First-principles data

r²SCAN shifted to the HSE06 gap predicts that AgAsS2 in P21 has a calculated blueshift of the absorption onset from the bandgap of 0.32 eV, an energy at which direct absorption first reaches 10 per micrometre of 2.57 eV, an α_dir(589 nm) of 1.2 per μm and a maximum theoretical PV efficiency for a 0.5-micrometer-thick absorber (direct absorption only) of 17.3 %.